Task: estimate the ωB97M-V/SMD//B3LYP-D4 result for the second intermediate in the aqueous cleavage of the Si-H bond of Si(GeH3)F2-H (a cluster model of SiGe) by OH⁻ (3 further explicit waters, etchant at 1 mol/L, associative path; at this point: with the bond broken and a new group on the center).
Answer: intrinsic atomic orbital charge on the central Si 1.67 e, intrinsic atomic orbital charge on the leaving H -0.59 e and Si-O Wiberg bond order (new bond) 0.82

Task: estimate the LAK + Boltzmann transport result for uncoated, contaminant-free fcc Rh(110) with an atomically flat surface (single primitive cell in the surface plane, no lateral supercell) (remark: the same calculation in r2SCAN missed its lab check).
Answer: diffuseness 1 - p of electron scattering (share of drift momentum lost, 0 if specular) 0.536, added resistivity times thickness per surface of a thick film (averaged over current directions) 3.19 μΩ cm nm, added resistivity times thickness per surface of a thick film (current along [1-10]) 2.54 μΩ cm nm, added resistivity times thickness per surface of a thick film (current along [001]) 3.84 μΩ cm nm, diffuseness 1 - p of electron scattering (share of drift momentum lost, 0 if specular) (before relaxation) 0.621 and added resistivity times thickness per surface of a thick film (if it were fully diffuse) 5.95 μΩ cm nm

Task: estimate the r2SCAN+rVV10 result for one HF molecule in hydrogenated amorphous carbon (a-C:H) with 36% H (modelled as C96H54) (at one cell's lowest site, centred 2.38 Å from the nearest atom of the undisturbed glass, closest contact H to C 2.12 Å, at rest) (remark: the glass is a bond-switching model).
Answer: Bader charge of the molecule -0.08 e, bond length in the molecule 0.959 Å, largest displacement of an atom of the glass 0.07 Å and strain energy of the glass 0.01 eV

Q: What does PBEsol on r2SCAN+rVV10 geometries give for Sn-substituted perovskite CaTiO3 (4 Sn on Ti sites per 8 formula units) (single SQS, zero stress, space group P1, pseudocubic axes with a ≤ b ≤ c) (remark: not checked against measurements)?
A: The mean Born effective charge of Sn along a is 4.51 e, the mean Born effective charge of Sn along b is 4.60 e, the mean Born effective charge of Sn along c is 4.62 e, the mean Born effective charge of O along a is -2.57 e, the mean Born effective charge of O along b is -2.56 e and the mean Born effective charge of O along c is -2.56 e.

Task: estimate the LAK on r2SCAN geometries result for a Ga atom (bonded to 5 O; 3.53 Å from the defect) at an O vacancy (charge +2; the missing O was bonded to 3 In; nearest metals In at 2.3 Å, In at 2.5 Å, In at 2.7 Å, In at 3.2 Å and Ga at 3.5 Å) in amorphous InGaZnO4 (cooled at 270 K/ps) (remark: such values missed their lab check; a learned potential made the glass; the sign means little, as η is near 1).
Answer: quadrupole coupling C_Q of ⁷¹Ga 14.3 MHz

Task: estimate the binary-encounter-Bethe (BEB) theory on Hartree-Fock orbitals with an ωB97M-V threshold result for gaseous Si(CF3)4 (name: tetrakis(trifluoromethyl)silane) (remark: not checked against measurements; its ionization threshold is unsure).
Answer: electron-impact ionization rate coefficient (Maxwellian electrons, kT = 2 eV) 4.1e-17 m³/s, electron-impact ionization rate coefficient (Maxwellian electrons, kT = 3 eV) 5.7e-16 m³/s, electron-impact ionization rate coefficient (Maxwellian electrons, kT = 5 eV) 6.6e-15 m³/s and electron-impact ionization rate coefficient (Maxwellian electrons, kT = 10 eV) 6e-14 m³/s

Task: estimate the harmonic transition-state theory on r2SCAN+rVV10//rev-vdW-DF2 result for the elementary step CH3C(O)NCH2* + O* → CH3C(O)NCH* + OH* on Ru(10-15) (remark: the same calculation in rev-vdW-DF2 missed its lab check on barriers).
Answer: log10 of the forward rate constant in s⁻¹ (200 °C, per site at unit coverages) -3.2, log10 of the forward rate constant in s⁻¹ (300 °C, per site at unit coverages) -0.5, log10 of the forward rate constant in s⁻¹ (400 °C, per site at unit coverages) 1.5 and log10 of the backward rate constant in s⁻¹ (300 °C, per site at unit coverages) 3.0

Task: estimate the rev-vdW-DF2 result for the Al(C2H5)2 + TaF5 → Al(C2H5)2F + TaF4 reaction with all species adsorbed on Al-terminated Al3Ta(110) (remark: this method missed its lab check; the top lies below the separated reactants or products).
Answer: activation barrier from the separately adsorbed reactants -0.01 eV

Q: What does PBEsol ΔSCF on r2SCAN geometries give for a phosphorus substitutional on silicon paired with the oxygen self-interstitial (P_Si–O_i) in quartz (SiO2) (#154) (charge +1, atom: Si with 4 O at 1.60 to 1.69 Å, 3.1 Å from the defect) (remark: such values missed their lab check; the frozen core may make Si's shifts 10 to 20% too large)?
A: The core-level Si 2p binding-energy shift (relative to the perfect crystal) is 1.35 eV.

Q: What does r2SCAN on HSE06 geometries give for interstitial H in C (Fd-3m) (charge 0, spin 1/2, about D3d symmetry, nucleus: C with 4 C at 1.48 to 1.55 Å, 1.48 Å from the atom with the most spin, mean of 6 alike) (remark: in a test radical the isotropic part was over 25% off the all-electron value)?
A: The isotropic ¹³C hyperfine coupling a is -16.5 MHz and the axial ¹³C hyperfine coupling b (A∥ = a + 2b) is 0.69 MHz.

Task: estimate the PBE0-D3(BJ)//ωB97X-D3(BJ) result for gaseous CdH (name: cadmium monohydride) (remark: not checked against measurements).
Answer: vertical ionization energy 7.63 eV, adiabatic ionization energy 7.61 eV, vertical electron affinity 0.80 eV, adiabatic electron affinity 0.92 eV and anion vertical detachment energy 1.00 eV

Q: What does transition-state theory on r2SCAN+rVV10 give for the reaction HfCl4 → HfCl4* (between the inhibitors) at a full inhibitor layer of diethyl disulfide (bound by Et2S2 → 2 C2H5S*; 2.7 per nm²), less one molecule per cell, on clean (110) facet of W (surface cell area 1.48 nm², p = 10 Pa) (remark: not checked against measurements; from a constrained structure, not a true saddle; the inhibitors move aside, over an unknown barrier; the top may be a constrained point on the way into the layer; with estimated vibrations)?
A: The log10 of the prefactor of the reaction from the adsorbed state in s⁻¹ (250 °C) is 12.1 and the log10 of the rate constant of the reaction from the adsorbed state in s⁻¹ (250 °C) is 12.0.